DFT results

W2SSe3 [#31]
functional: GLLB-SC
calculated widest gap near the Fermi level: 1.345 eV
calculated gap between filled and empty levels: 1.345 eV

α-quartz SiO2 [P3121]
functional: PBE
formation energy: -2.79 eV per atom
experiment: formation enthalpy -910.7 kJ/mol (α-quartz, 298 K)

cinnabar CdTe [P3121], (10-10) surface, 17.0 Å film
functional: HSE06@PBE
electron affinity: 3.89 eV
experiment: CdTe (zinc blende, F-43m): electron affinity 4.28 eV (300 K)

SnTiSi2O8 [#156]
functional: PBEsol
electron effective mass: 1.06 electron masses

In2AlN3 [Imm2], (010) surface, 20.3 Å film
functional: HSE06@PBE
calculated smallest direct gap: 1.603 eV

NiMgO2 [#12], neutral interstitial H, 24-atom host supercell
functional: vdW-DF2
remark: doubtful: the moment doesn't fit the electron count, so bands are partly filled on this k-mesh
net spin moment of the cell: 9.905 μB
largest spin moment on one atom: 1.570 μB

HfSiC2 [#8]
functional: AM05
remark: doubtful: it includes the strain energy of another functional's geometry
formation energy: -0.06 eV per atom

TiCoGe [P-62m]
functional: WC
magnetic moment: 0.09 μB per atom

niobium carbide [#139], ε_biaxial = -0.8%, strain plane (001)
functional: PBEsol
lattice constant a: 3.116 Å
lattice constant c: 4.462 Å

ZnMgO2 [#123], (110) face, thickness t = 4.2 Å
functional: PBEsol
ionization energy: 4.63 eV

Zn2Mg3Cd3S5Se3 [#8]
functional: PET-MAD-S 1.6 (machine-learned potential)
volume: 24.1 Å³ per atom

ZrHf3O8 [#38], neutral Hf vacancy defect (site 1 of 2), 24-atom host supercell
functional: PBEsol
net spin moment of the cell: 4 μB
largest spin moment on one atom: 0.611 μB